Formula; Symmetry; System; Method; Theoretical density [g/cc]; Mean NN distance [Å]; Shortest Sc nearest-neighbour distance [Å]; Maximum first-shell bond length around scandium [Å]; ε⊥ (normal to the (110) plane) [%]
Sc3TiN4; Pm-3m; +0.75% biaxial strain in the (110) plane; PBE; 4.469; 2.226; 2.226; 2.238; -0.346